Simulation summary

Formula	Space group	Case	Theory	Remark	Result	observed
NaCl-type magnesium selenide	-	As dopant on a Se site (As_Se), 1/27 substitution	hybrid DFT (HSE06)	-	computed widest gap near the Fermi level 1.668 eV; computed gap between filled and empty levels 0.533 eV; net spin moment of the cell 1 μB; largest spin moment on one atom 0.283 μB	undoped MgSe (zinc blende, F-43m): band gap 4.05 eV (300 K)
Pb4S2TeSe	Fmm2	-	DFT (PBEsol)	-	formation energy -0.45 eV/atom	-
PbSnTe2	P4/mmm	(110) surface, 12.7 Å film	hybrid DFT (HSE06)	-	ionization potential 4.50 eV	-
BiSbSeTe2	-	freestanding sheet	hybrid DFT (HSE06)	doubtful	ionization potential 5.64 eV	-
wurtzite ZnSe	P63mc	-	DFT (PBEsol)	doubtful: it includes the strain energy of another functional's geometry	formation energy -0.65 eV/atom	ZnSe (F-43m): formation enthalpy -163 kJ/mol (298 K)
hexagonal TiTaSe4	P-6m2	neutral Se-site vacancy (V_Se) (next to 3 Ta), 24-atom supercell	PBE+D3(BJ)	-	mean outward shift of the defect site's first shell of neighbours 0.225 Å; largest shift of a host atom 0.457 Å	-
orthorhombic MoWSSe3	Pmn21	-	PBE+D3(BJ)	-	volume 19.2 Å³/atom	-
orthorhombic ZnMg3Se2S2	Cmmm	-	DFT (PBEsol)	-	mean distance from Se to its 6 nearest neighbours 2.646 Å	-
CsTlClI	P4mm	-	DFT (PBE)	-	formation energy -1.39 eV/atom	-
hexagonal boron phosphide (BP)	P63/mmc	freestanding sheet, 3 ML	DFT (PBEsol)	-	ionization potential 5.21 eV	-
monoclinic Al2GaIn2As5	Cm	-	MACE-MPA-0+D3(BJ) (machine-learned potential)	-	bulk modulus 70 GPa	-
orthorhombic VTaO5	Pmn21	(100) surface, film thickness 9.4 Å	DFT (PBE)	-	ionization potential 6.56 eV	-
orthorhombic AlTaB4	Pmmm	Pb dopant on an Al site (Pb_Al), 1/4 substitution	DFT-LDA	-	density of states within about 0.4 eV of the Fermi level 0.249 states/eV per atom	-
trigonal Ge3As4	P31c	neutral As-on-Ge antisite defect (As_Ge) (site 2 of 2), Ge-rich case, periodic cell with 28 atoms	DFT (PBE)	doubtful: it includes the strain energy of another functional's geometry	formation energy 0.23 eV	-
orthorhombic Al6TaTi	Cmmm	Sn dopant on an Al site (Sn_Al) (site 3 of 3), biaxial ε_∥ = +1.5% on (001) ≡ {110}_tet, doping level 1/24	PET-MAD-S 1.6 (machine-learned potential)	-	substitution energy 1.11 eV	-
hexagonal SnTi2	P63/mmc	(11-20) surface, film thickness 4.7 Å	DFT (PBE)	-	work function 3.92 eV	-